## GaYLaSi (Amm2, no. 38)
r2SCAN results
interband ε2 (0.5 eV): 27
interband ε2 (0.75 eV): 17
interband ε2 (1 eV): 17
interband ε2 (1.25 eV): 18
interband ε2 (1.5 eV): 15
interband ε2 (2 eV): 17

## TiZrSc (P-6m2, no. 187)
r2SCAN results
interband ε2 (0.5 eV): 30
interband ε2 (0.75 eV): 48
interband ε2 (1 eV): 37
interband ε2 (1.25 eV): 24
interband ε2 (1.5 eV): 23
interband ε2 (2 eV): 27

## Pt9RhLa2 (Cmmm, no. 65)
r2SCAN results
interband ε2 (3 eV): 15
interband ε2 (5 eV): 7.7

## SnPd2Y2 (C2/c, no. 15)
r2SCAN results
interband ε2 (3 eV): 8.2
interband ε2 (5 eV): 7.7

## Sn2AuPtSr (P4/nmm, no. 129)
r2SCAN results
interband ε2 (3 eV): 5.8
interband ε2 (5 eV): 6.9

## Al3InSr2 (Cm, no. 8)
r2SCAN results
interband ε2 (0.5 eV): 22
interband ε2 (0.75 eV): 21
interband ε2 (1 eV): 28
interband ε2 (1.25 eV): 30
interband ε2 (1.5 eV): 26
interband ε2 (2 eV): 31

## Mn2Np (Fd-3m, no. 227)
r2SCAN results
interband ε2 (3 eV): 17
interband ε2 (5 eV): 8.3

## Ag2Rb2CsCl7 (I4/mmm, no. 139)
r2SCAN+rVV10 results
interband ε2 (3 eV): 0.09
interband ε2 (5 eV): 0.04

## ScMg2Cu (I4/mmm)
r2SCAN results
interband ε2 (3 eV): 8.3
interband ε2 (5 eV): 6.4

## La2C2Bi (C2/c, no. 15)
r2SCAN results
interband ε2 (3 eV): 8.2
interband ε2 (5 eV): 6.0

## YLaSi (P4/nmm, no. 129)
r2SCAN results
interband ε2 (0.5 eV): 23
interband ε2 (0.75 eV): 18
interband ε2 (1 eV): 17
interband ε2 (1.25 eV): 16
interband ε2 (1.5 eV): 12
interband ε2 (2 eV): 20

## RhRe4Ti5 (P4/mmm, no. 123)
r2SCAN results
interband ε2 (3 eV): 18
interband ε2 (5 eV): 15

## RhGe2 (C2/m)
r2SCAN results
interband ε2 (3 eV): 18
interband ε2 (5 eV): 15

## Zn6PdRh5 (Cmmm, no. 65)
r2SCAN results
interband ε2 (0.5 eV): 35
interband ε2 (0.75 eV): 20
interband ε2 (1 eV): 15
interband ε2 (1.25 eV): 12
interband ε2 (1.5 eV): 12
interband ε2 (2 eV): 15

## Hf6SiBi2 (P-62m)
r2SCAN results
interband ε2 (0.5 eV): 27
interband ε2 (0.75 eV): 35
interband ε2 (1 eV): 30
interband ε2 (1.25 eV): 28
interband ε2 (1.5 eV): 30
interband ε2 (2 eV): 30

## La2Pt3Zn4Ga (P-4m2)
r2SCAN results
interband ε2 (0.5 eV): 88
interband ε2 (0.75 eV): 47
interband ε2 (1 eV): 36
interband ε2 (1.25 eV): 30
interband ε2 (1.5 eV): 23
interband ε2 (2 eV): 14

## BiGaMg6 (Amm2, no. 38)
r2SCAN results
interband ε2 (3 eV): 7.4
interband ε2 (5 eV): 1.6

## Al3Ir (Cmcm, no. 63)
r2SCAN results
interband ε2 (0.5 eV): 20
interband ε2 (0.75 eV): 12
interband ε2 (1 eV): 13
interband ε2 (1.25 eV): 15
interband ε2 (1.5 eV): 21
interband ε2 (2 eV): 25

## tin ditelluride (P63mc, no. 186)
r2SCAN+rVV10 results
interband ε2 (0.5 eV): 14
interband ε2 (0.75 eV): 23
interband ε2 (1 eV): 24
interband ε2 (1.25 eV): 30
interband ε2 (1.5 eV): 25
interband ε2 (2 eV): 10

## ZrHf2ScAs4 (P2/m, no. 10)
r2SCAN results
interband ε2 (0.5 eV): 31
interband ε2 (0.75 eV): 12
interband ε2 (1 eV): 8.8
interband ε2 (1.25 eV): 7.8
interband ε2 (1.5 eV): 7.2
interband ε2 (2 eV): 9.0

## WNb14Zr (Cmmm, no. 65)
r2SCAN results
interband ε2 (0.5 eV): 64
interband ε2 (0.75 eV): 18
interband ε2 (1 eV): 12
interband ε2 (1.25 eV): 13
interband ε2 (1.5 eV): 15
interband ε2 (2 eV): 17

## Sn12Pd4Ba (Im-3, no. 204)
r2SCAN results
interband ε2 (3 eV): 13
interband ε2 (5 eV): 4.7

## Al2V3N (P4132, no. 213)
r2SCAN results
interband ε2 (3 eV): 15
interband ε2 (5 eV): 11

## ZnCu2NiLa (Imm2, no. 44)
r2SCAN results
interband ε2 (0.5 eV): 81
interband ε2 (0.75 eV): 69
interband ε2 (1 eV): 41
interband ε2 (1.25 eV): 24
interband ε2 (1.5 eV): 21
interband ε2 (2 eV): 17

## Cu4Pd4La3 (Immm, no. 71)
r2SCAN results
interband ε2 (3 eV): 14
interband ε2 (5 eV): 6.5

## Al2RhSc6 (P-62m, no. 189)
r2SCAN results
interband ε2 (0.5 eV): 58
interband ε2 (0.75 eV): 46
interband ε2 (1 eV): 33
interband ε2 (1.25 eV): 22
interband ε2 (1.5 eV): 20
interband ε2 (2 eV): 12

## Pd5GeBi (P4/mmm, no. 123)
r2SCAN results
interband ε2 (0.5 eV): 67
interband ε2 (0.75 eV): 47
interband ε2 (1 eV): 38
interband ε2 (1.25 eV): 33
interband ε2 (1.5 eV): 33
interband ε2 (2 eV): 20

## perovskite PdCaH3
r2SCAN results
interband ε2 (3 eV): 3.9
interband ε2 (5 eV): 5.2

## CrFeB2 (Pmc21)
r2SCAN results
interband ε2 (3 eV): 14
interband ε2 (5 eV): 12

## ThCd2Sn (P4/mmm)
r2SCAN results
interband ε2 (3 eV): 8.4
interband ε2 (5 eV): 11

## Sr2MgGa4Sn3 (P-4m2)
r2SCAN results
interband ε2 (3 eV): 19
interband ε2 (5 eV): 4.5

## IrOsGd2P2O2 (P-4m2, no. 115)
r2SCAN results
interband ε2 (3 eV): 8.4
interband ε2 (5 eV): 5.1